formula  case  functional  smallest distance between an oxygen atom and any ruthenium atom [Å]  O solute Bader net charge [e]  atomic volume of the O solute (Voronoi) [Å^3]
interstitial O at the asymmetric 86° grain boundary (8 -9 1 5)/(4 -3 -1 -15) in hcp Ru  site ranked 27 of 143 from the most stable by a learned potential, 0.97 solute atoms per nm²  r2SCAN  1.99  -0.96  10.8